Within r2SCAN meta-GGA, Ba3In(BO3)3 (space group R-3) is found to have an ε(0) of 10.5.

SnZn$_{2}$Se$_{4}$ (space group #121) (at 600 K) was studied in r²SCAN+rVV10, where its percentage ratio of third-order to harmonic forces under classical thermal sampling equals 27, its percentage of the inverse lifetime of heat-carrying phonons due to four-phonon collisions equals 17 and its off-diagonal contribution to lattice thermal conductivity in percent equals 4.

Bi$_{3}$TlF$_{10}$ (space group #225) was studied in r2SCAN meta-GGA, where its √⟨u²⟩ per Cartesian component for Tl at 298 K equals 0.166 angstrom, its √⟨u²⟩ per Cartesian component for Bi at 298 K equals 0.085 angstrom and its √⟨u²⟩ per Cartesian component for F at 298 K equals 0.130 angstrom.

Within r²SCAN+U and HSE06, TiSc$_{2}$MnO$_{6}$ (space group #146) (remark: signs depend on the cell's orientation) is found to have a piezoelectric stress constant (e$_{11}$) of -0.30 C/m², a piezoelectric stress constant (e$_{14}$) of 0.20 C/m², a piezoelectric stress constant (e$_{15}$) of -0.59 C/m², a piezoelectric stress constant (e$_{22}$) of -0.14 C/m², a piezoelectric stress constant (e$_{31}$) of -0.79 C/m² and a piezoelectric stress constant (e$_{33}$) of -1.22 C/m².